Computed values

At the r2SCAN+D4 level, LaPd2As2 [I4/mmm] shows an energy of formation of -1.00 eV/atom.